Calculated properties

ωB97M-V/SMD//B3LYP-D4 predicts that the intermediate in the aqueous oxidation of the Ge-Si bond of Ge(OH)-Si at a corner of a ten-atom cage cut from silicon and capped with H, as on a (111) face, with Si elsewhere (a cluster model of SiGe) by HO2⁻ (3 further explicit waters, etchant at 1 mol/L, multistep oxidation; at this point: with the bond whole) has a Ge-Si Wiberg bond order (bond to the leaving group) of 0.89, an intrinsic atomic orbital charge on the central Ge of 0.25 e and an intrinsic atomic orbital charge on the leaving Si of 0.58 e.
ωB97M-V/SMD//B3LYP-D4 gives the first transition state in the aqueous oxidation of the Ge-Si bond of Ge(SiH3)2(OH)-SiH3 (a cluster model of SiGe) by H2O2 with F⁻ (3 further explicit waters, etchant at 1 mol/L, its parts already together, multistep oxidation; at this point: Si-F forms) a Ge-Si Wiberg bond order (bond to the leaving group) of 0.89, an intrinsic atomic orbital charge on the central Ge of 0.27 e and an intrinsic atomic orbital charge on the leaving Si of 0.53 e.
ωB97M-V/SMD//B3LYP-D4 predicts that the second transition state in the aqueous cleavage of the Ge-Si bond of GeF3-SiH3 (a cluster model of SiGe) by water (3 further explicit waters, in pure water, associative path; at this point: Ge-Si breaks and H transfer) has a Ge-Si Wiberg bond order (bond to the leaving group) of 0.40, an intrinsic atomic orbital charge on the central Ge of 1.65 e and an intrinsic atomic orbital charge on the leaving Si of 0.56 e.
ωB97M-V/SMD//B3LYP-D4 gives the first transition state in the aqueous oxidation of the Ge-Si bond of Ge(SiH3)3-SiH3 (a cluster model of SiGe) by H2O2 with HF (3 further explicit waters, etchant at 1 mol/L, its parts already together, multistep oxidation; at this point: Si-O forms and 2 H transfers) a Ge-Si Wiberg bond order (bond to the leaving group) of 0.90, an intrinsic atomic orbital charge on the central Ge of -0.32 e and an intrinsic atomic orbital charge on the leaving Si of 0.56 e.